m-Hf₀.₅Zr₀.₅O₂ (110) slab in vacuum (P21/c, 8 cation layers), Hf and Zr occupying alternate planes, O adatoms in a peroxide configuration, 1 per side per 38 Å² surface cell | one-shot HSE06 on r2SCAN+rVV10 orbitals and geometries (remark: this method missed its lab check; the k-mesh can miss a band edge) | ionisation energy (from the bulk band edge, face with the higher vacuum level): 7.37 eV | ionisation energy (from the bulk band edge, face with the lower vacuum level): 7.28 eV
α-cristobalite SiO2(101) with 4.9 single silanols per nm², band of the Si-O stretch of OH bonded to Si (mixed with the motion of the slab's own bonds; the lower in wavenumber of 2 such; 2 modes per cell) at the reacting site after the step O-SiMe3* + SiCl4 → O-SiCl3* + SiMe3Cl (earlier: SiMe3(NMe2) binds at O-H and loses NMe2 as HNMe2), 1.6 nm² cell | DFT-PBEsol (remark: the product may have lower forms) | mean length of the stretching bonds: 1.638 Å
LaCl₃ surface with (10-10) orientation, reaction La* + Cl* + iPrOH(g) → La(OiPr)* + HCl(g) at a top La atom (originally bonded to 8 Cl), surface unit cell of 1.96 nm² | HSE06-D3(BJ)//r2SCAN+rVV10 (remark: not checked against measurements) | reaction energy of the ligand's uptake: 0.43 eV
aqueous cleavage of the Si-N bond of Si(OSi(OH)3)(OH)2-NHSiH3 (a cluster model of nitride with silica on it) by HF with H3PO4, 3 extra explicit H2O, [preassociated etchant] = 1 M, associative mechanism | B3LYP-D4/C-PCM (remark: this method missed its lab check; ωB97M-V's Si-N barriers are far below those from measured etch rates) | Gibbs energy rise at 25 °C (between the two points that set ωB97M-V's barrier): 16.1 kJ/mol
CdI₂-type PbBr₂ bilayer with antiparallel AbC AcB stacking, stacking order: bottom → top, anions: uppercase | rev-vdW-DF2 (remark: not checked against measurements) | valence band maximum relative to the vacuum above: -7.126 eV | conduction band minimum relative to the vacuum above: -4.463 eV
AlAs (space group No. 216), lattice Al atom given an initial recoil energy, struck atom coordinated to 4 As, 144 atoms per cell, 0 K, momentum transfer along [1 1 0.17], 28° off the direction to a bonded atom, Al lying 4.0 Å downrange at a lateral offset of 0.5 Å | r2SCAN molecular dynamics | farthest excursion of the struck atom (after a recoil of 6.91 eV): 2.18 Å | farthest excursion of the struck atom (after a recoil of 8.29 eV): 2.46 Å | farthest excursion of the struck atom (after a recoil of 9.95 eV): 2.66 Å | farthest excursion of the struck atom (after a recoil of 11.9 eV): 2.88 Å | farthest excursion of the struck atom (after a recoil of 14.3 eV): 3.19 Å | farthest excursion of the struck atom (after a recoil of 15.7 eV): 3.49 Å
the reaction SiBrI3* → SiI3* + Br* on Si-terminated ZrSi2(021) (axes c < a < b) | rev-vdW-DF2 (remark: this method missed its lab check; the surface itself rearranges; only an estimate, as no saddle converged) | energy of the transition state relative to the gas-phase reactant: -0.93 eV
ZnSe (space group F-43m), in tension along [110], other stresses relaxed | RPBE | true tensile stress (at 1% tensile strain): 0.69 GPa | true tensile stress (at 2.5% tensile strain): 1.65 GPa | true tensile stress (at 5% tensile strain): 3.12 GPa | true tensile stress (at 7.5% tensile strain): 4.36 GPa | true tensile stress (at 10% tensile strain): 5.42 GPa | true tensile stress (at 12.5% tensile strain): 6.24 GPa
Al(C₂H₅)₃* ⟶ Al(C₂H₅)₂* + C₂H₅* on Al/Sc-terminated Al₃Sc(111) with an I areal density of 5.2 atoms per nm², 1.16 nm² surface supercell | rev-vdW-DF2 (remark: the saddle has no imaginary mode on a rigid slab) | Al-C distance in the transition state (breaking bond): 3.23 Å | net Bader charge on the adsorbate in the transition state: -0.02 e | zero-point correction to the forward barrier: 0.01 eV
electrode reaction [TeOF(OH)₄]⁻ + 2 H⁺ + 2 e⁻ = [TeOF(OH)₂]⁻ + 2 H₂O in water | LC-ωPBE-D3(BJ)/SMD//B3LYP-D4 with no outer waters (remark: the same calculation in ωB97M-V/SMD missed its lab check; the method's mean absolute error on like measurements is 0.44 V) | standard reduction potential vs SHE: 1.01 V
amorphous In-Ga mixed oxide with a molar In-to-Ga ratio of 1:2, In atom (with a share of the trapped electrons; neighbours O at 2.19, 2.19, 2.27, 2.36 and 2.40 Å; nearest metal Ga at 2.74 Å; 2.23 Å from the defect) at an O vacancy holding one H (charge -1; as H on metal; the missing O was bonded to 1 In and 2 Ga; nearest metals Ga at 1.7 Å, Ga at 1.9 Å, In at 2.2 Å, In at 3.2 Å and Ga at 3.5 Å) | r2SCAN ΔSCF (remark: not checked against measurements; a learned potential made the glass; the structure isn't a minimum in HSE06; metals trap two of the electrons, and in HSE06 such forms are almost never as stable as charge +1; without the cell's charged background, about 0.2 eV higher per unit of positive charge) | core-level In 3d binding-energy shift (relative to its element's mean in the defect-free film): -0.46 eV
4H-SiC, antisite C on the Si sublattice adjacent to a N substitutional on C, minimum-energy configuration at every charge state | DFT-HSE06 (remark: not checked against measurements) | relaxation volume (charge +1, Fermi level at the valence band top): -8.7 Å³ | relaxation volume (charge +1, Fermi level at the conduction band bottom): -8.3 Å³ | slope of the formation energy with tensile biaxial strain in the (001) plane (charge +1, Fermi level at the valence band top): 122 meV/% | slope of the formation energy with tensile strain under uniaxial stress along [100] (charge +1, Fermi level at the valence band top, minimum over orientations): -3 meV/% | slope of the formation energy with tensile strain under uniaxial stress along [100] (charge +1, Fermi level at the valence band top, maximum over orientations): 150 meV/%